Computed values

With r2SCAN meta-GGA, we obtain for an O atom (neighbours Ga at 1.82 Å (which has 4 O), Ga at 1.83 Å (3 O), Zn at 2.08 Å (4 O); 2.69 Å from the defect) at an O vacancy holding one H (charge +1; as H on metal; the missing O was bonded to 2 Ga and 1 Zn; nearest metals Ga at 1.8 Å, Ga at 1.8 Å, Zn at 2.6 Å, Zn at 3.2 Å and Ga at 3.4 Å) in amorphous indium gallium zinc oxide with an atomic ratio of In:Ga:Zn = 1:3:6 (remark: such values missed their lab check; a learned potential made the glass) a quadrupole coupling C_Q of ¹⁷O of 5.90 MHz and a field-gradient asymmetry η of 0.57.

Calculations on the reaction of RhCl3 with CH3CH2OH to form Rh(CH3CH2O)Cl2 and HCl in the gas phase with collision-limit rate theory on CCSD(T)//ωB97X-D3(BJ) (remark: the same calculation in ωB97M-V missed its lab check on rates; no saddle was found, and the real rate may be far lower; a ground state's spin is unsure) yield a log10 of an upper bound on the rate constant in cm³ molecule⁻¹ s⁻¹ (100 °C, high-pressure limit) of -10.3, a log10 of an upper bound on the rate constant in cm³ molecule⁻¹ s⁻¹ (200 °C, high-pressure limit) of -10.3, a log10 of an upper bound on the rate constant in cm³ molecule⁻¹ s⁻¹ (300 °C, high-pressure limit) of -10.3 and a log10 of an upper bound on the rate constant in cm³ molecule⁻¹ s⁻¹ (400 °C, high-pressure limit) of -10.3.

Calculations on the gas-phase ligand exchange Rh(CH2CHCH2)(CO)2 + In(CH3)3 → Rh(CH3)(CO)2 + In(CH2CHCH2)(CH3)2 with ωB97M-V//ωB97X-D3(BJ) (remark: not checked against measurements; the saddle lies below the separated products) yield an activation enthalpy at 298 K (from separated reactants, singlet path) of 39.8 kJ/mol.

Calculations on an O atom (neighbours Ga at 1.89 Å (which has 4 O), In at 2.19 Å (5 O), In at 2.20 Å (5 O), In at 2.51 Å (6 O)) in amorphous In-Ga-Zn oxide (In:Ga:Zn = 10:1:1) (defect-free, quenched sample 5) with LAK ΔSCF on r2SCAN geometries (remark: not checked against measurements; a learned potential made the glass) yield a core-level O 1s binding-energy shift (relative to its element's mean in the defect-free film) of 0.30 eV.

Calculations on gaseous RhH(C2H4)(acac)(CH3) (acac: acetylacetonate) with ωB97X-D3(BJ) yield a dipole moment of 1.56 D.

Calculations on P on the Si site paired with B on the Si site in sinoite (disilicon dinitride oxide) (charge 0, C1 symmetry, local vibrational mode: the 2nd highest of 2, mostly of atoms other than the defect's P and B, in a phonon gap) with r2SCAN meta-GGA yield a share of the mode's kinetic energy (on an N 1.68 Å from the defect's P, the higher in share of 2 such) of 0.30, a share of the mode's kinetic energy (on an N 1.68 Å from the defect's P, the lower in share of 2 such) of 0.26 and a share of the mode's kinetic energy (on the defect's P) of 0.08.

With rev-vdW-DF2, we obtain for the band of the O-H stretch of hydrogen-bonded OH bonded to Hf and Si (one mode per cell) at the reacting site after the step O-SiMe3* + HfCl4 → O-HfCl3* + SiMe3Cl (earlier: SiMe3(NMe2) binds at O-H and loses NMe2 as HNMe2) on α-cristobalite SiO2(101) surface with 4.9 single silanol groups per nm² (in-plane cell area of 1.6 nm²) (remark: the product may have lower forms) a mean length of the stretching bonds of 0.990 Å.

With r2SCAN meta-GGA, we obtain for an O atom (bonded to 1 In and 2 Ga; 3.88 Å from the defect) at an O vacancy holding two H (charge 0; as two H on metals; the missing O was bonded to 1 In, 1 Ga and 1 Zn; nearest metals Zn at 1.8 Å, Ga at 2.1 Å, In at 2.6 Å, Ga at 3.1 Å and Ga at 3.2 Å) in amorphous In-Ga-Zn oxide (In:Ga:Zn = 1:2:1) (remark: not checked against measurements; a learned potential made the glass; with the core hole its sign may differ) an initial-state O 1s binding-energy shift (relative to its element's mean in the defect-free film) of -0.17 eV and an initial-state O 1s binding-energy shift (relative to the same atom without the defect) of -0.04 eV.

Calculations on the reaction O-H* + SiCl4 → O-SiCl3* + HCl (first ligand exchange) on hydroxylated β-Ga2O3(010) facet with 5.8 terminal OH and 5.8 bridging OH per square nanometre (in-plane supercell area of 1.37 nm²) with rev-vdW-DF2//r2SCAN+rVV10 (remark: r2SCAN+rVV10 missed its lab check on barriers; a higher saddle may lie on the way; other bonds change too) yield an activation barrier (from the adsorbed state) of 0.68 eV and an overall barrier (largest rise from any state to a later one, desorption included) of 0.68 eV.

With rev-vdW-DF2//r2SCAN+rVV10, we obtain for the etch step *AsH + HF(g) → F (on 1 Ga) + *AsH-H (HF splitting its H-F bond; once the site has reacted with 1 HF) on bare (110) surface of In0.5Ga0.5As (simulation cell of 1.46 nm²) (remark: not checked against measurements; other bonds change too; the alloy is an ordered stand-in) an energy of the same dissociation (from the separated reactants to its lowest product found, which may be bonded otherwise than in the equation) of -0.62 eV.

With ωB97M-V/SMD//B3LYP-D4, we obtain for the first intermediate in the aqueous cleavage of the Si-N bond of SiF3-N(CH3)SiH3 (a cluster model of SiCN) by OH⁻ (3 further explicit waters, etchant at 1 mol/L, associative path; at this point: adduct) a Si-N Wiberg bond order (bond to the leaving group) of 0.74, an intrinsic atomic orbital charge on the central Si of 1.94 e, an intrinsic atomic orbital charge on the leaving N of -1.03 e and a Si-O Wiberg bond order (new bond) of 0.67.

With HSE06 hybrid DFT, we obtain for a Ga vacancy near the interface of an Al2O3 layer on an In0.5Ga0.5As(110) substrate (interface 1, upper (110) surface of In0.5Ga0.5As adjoining Al2O3: site 1.0 Å within In0.5Ga0.5As, bonded to 3 As + 1 O) (remark: one site in one model; the carrier is trapped on other atoms nearby) a net spin moment (charge state -2) of 1 μB, a shortest distance across the vacancy, O-As (charge state -2) of 3.10 Å and a largest Hirshfeld spin of one atom, on In (charge state -2) of 0.47 μB.